With r2SCAN+rVV10, we obtain for a 180° domain wall on the (100) plane of Pca2_1 HfO2 (with the tetragonal pattern kept and the polar layers shifted by half a cell) an average bond length of Hf in the domain interior of 2.143 angstrom, a mean bond length d_av of Hf in the domain-wall layer of 2.155 angstrom and a mean bond length about Hf atoms at the energy maximum along the wall-migration path of 2.157 angstrom.
With r2SCAN+rVV10, we obtain for a 180° domain wall on the (100) plane of Pca2_1 Hf0.5Zr0.5O2 (with the tetragonal pattern kept and the polar layers in register, cations ordered in planes that alternate along c, at -2% biaxial strain across the polar axis) an average bond length of Hf in the domain interior of 2.126 angstrom, an average bond length of Zr in the domain interior of 2.142 angstrom, a mean bond length d_av of Hf in the domain-wall layer of 2.124 angstrom, a mean bond length d_av of Zr in the domain-wall layer of 2.132 angstrom, a mean bond length about Hf atoms at the energy maximum along the wall-migration path of 2.149 angstrom and a mean bond length about Zr atoms at the energy maximum along the wall-migration path of 2.121 angstrom.